Calculated properties

According to AM05, SrCaZr2O6 (Fm-3m) (remark: doubtful) has a hole mass (harmonic mean over directions) of 1.226 m_e.
At the PBEsol+U level, titanium(IV) oxide (Pnma) shows a hole mass (harmonic mean over directions) of 2.996 m_e. Measurements on TiO2 (anatase, I41/amd) find a hole mass of 0.8 m_e.
According to PBE, beta-zinc pyrovanadate (C2/m) has a hole mass (harmonic mean over directions) of 1.887 m_e.
At the PBEsol level, CsLiMoS₄ (F4̄3m) shows a hole mass (harmonic mean over directions) of 1.183 m_e.
According to PBE, MgLa₂O₄ (I4/mmm) has a hole mass (harmonic mean over directions) of 1.880 m_e.
At the SCAN level, laffittite (AgHgAsS₃) shows a hole mass (harmonic mean over directions) of 1.158 m_e.
According to vdW-DF-cx, Sr₂HfTiO₆ (Amm2) (+1.5% biaxial strain in (001), no Poisson relaxation) (remark: doubtful) has a hole mass (harmonic mean over directions) of 1.394 m_e.
According to RPBE, SnSiO4 (P21) has a hole mass (harmonic mean over directions) of 4.667 m_e.